Within r2SCAN ΔSCF on r2SCAN+rVV10 geometries, an Al atom (bonded to 2 C and Cl, and to O of the surface) of intact adsorbed AlMe2Cl on clean amorphous Al2O3 (surface coverage 0.90 nm⁻²) (remark: its lab check passed, but had no case like this; one small patch, and a learned potential made the glass; at best metastable, as a reacted form is lower) is found to have a ΔBE(Al 2p3/2) vs. the substrate peak of -0.87 eV, an Al 2p3/2 XPS shift due to initial-state effects, measured from the substrate's own peak of -1.06 eV and a final-state (screening) contribution to the Al 2p3/2 binding energy shift from the substrate line of 0.19 eV.